Computed values

When ZnLa₂P₂Te (P-6m2) is calculated with PET-MAD-S 1.6 (machine-learned potential), the average volume per atom is 33.8 A^3/atom.